First-principles data

Li4Ge4AsP3 in R3m; GGA-PBEsol; electron effective mass: 0.31 m_e
MgV2F6 in C2/m; r2SCAN+D3(BJ) (remark: not the ground state); electron effective mass: 0.62 m_e
orthorhombic CsRbLi$_4$P$_2$ in Pmm2; r²SCAN; electron effective mass: 0.31 m_e
rhombohedral Sc$_2$InAl$_2$N$_5$ in R-3m; GGA-PBEsol; electron effective mass: 0.41 m_e
tetragonal AuGaSiSe$_4$ in I-4; r2SCAN+D3(BJ); electron effective mass: 0.17 m_e
cubic HfAuGa in F-43m; GGA-PBEsol; electron effective mass: 0.36 m_e
rhombohedral Mg$_2$Zn$_3$S$_4$Se in R3m; TASK; electron effective mass: 0.26 m_e
trigonal YTlPbI$_6$ in P312; HSE (remark: doubtful); electron effective mass: 1.75 m_e
orthorhombic In$_2$Ga$_3$As$_2$Sb$_3$ in Imm2; AK13; electron effective mass: 0.03 m_e
rhombohedral cesium dibromoiodide in R-3m; PBEsol+D4; electron effective mass: 0.65 m_e
trigonal AlSc$_2$In$_3$N$_6$ in P3m1; r2SCAN+rVV10 (remark: doubtful); electron effective mass: 0.52 m_e
monoclinic K$_4$ZnNiSe$_4$ in C2/m; r²SCAN; electron effective mass: 0.80 m_e
cubic zinc hexafluorotitanate in Fm-3m; GGA-PBEsol (remark: doubtful); electron effective mass: 6.49 m_e
orthorhombic CsHg$_2$InSe$_4$ in I222; LDA; electron effective mass: 0.22 m_e
trigonal Cd$_2$ZnSe$_2$Te in P3m1; r²SCAN; electron effective mass: 0.10 m_e
tetragonal Rb$_4$OCl$_2$ in I4/mmm; GGA-PBEsol; electron effective mass: 0.42 m_e
Cd2MnI6 in P-31m; rVV10 (remark: doubtful); electron effective mass: 0.33 m_e
In2Ga2Se2STe in Cm; LDA; electron effective mass: 0.09 m_e
Zn2SnSe4 in I-42m; r2SCAN+D3(BJ); electron effective mass: 0.18 m_e
rhombohedral MgZn$_4$Se$_5$ in R3m; r²SCAN; electron effective mass: 0.14 m_e
Sr2SnS4 in P21/m; GGA-PBEsol; electron effective mass: 0.38 m_e
monoclinic In$_3$Al$_3$P$_5$Sb in Cm; PBEsol+D3; electron effective mass: 0.16 m_e
rhombohedral SnHgSe$_2$ in R3m; rVV10 (remark: doubtful); electron effective mass: 0.39 m_e
ordered Mg0.25Cd0.75Se0.25S0.25Te0.5 in Pm; HSE12; electron effective mass: 0.16 m_e